Crystal	System	Method	Remark	Initial-state O 1s binding-energy shift (relative to its element's mean in the defect-free film) [eV]	Initial-state O 1s binding-energy shift (relative to the same atom without the defect) [eV]
low-density a-InGaZnO4 (ρ = 5.24 g/cm³)	O atom (bonded to 2 In and 2 Zn; 3.74 Å from the defect) at an O vacancy holding two H (charge 0; as two H on metals; the missing O was bonded to 2 In and 2 Zn; nearest metals In at 1.9 Å, In at 2.2 Å, Zn at 2.3 Å, Zn at 2.3 Å and Ga at 3.4 Å)	r²SCAN	not checked against measurements; a learned potential made the glass; with the core hole its sign may differ	-0.27	0.03